r2SCAN meta-GGA gives Ba$_{2}$Lu$_{2}$O$_{5}$ in P4/mmm, #123 (external pressure of 4 GPa) a unit-cell edge length a of 4.273 Å, a unit-cell parameter c of 8.160 Å, a crystal density of 7.854 g/cc, a mean NN distance of 2.279 Å, a minimum first-shell distance around Ba of 2.750 Å and a distance from Ba to its farthest first-shell neighbor of 3.175 Å.
optB88-vdW gives NiRh$_{2}$Zn$_{3}$ in P4/mmm, #123 a formation enthalpy of -0.34 eV/atom.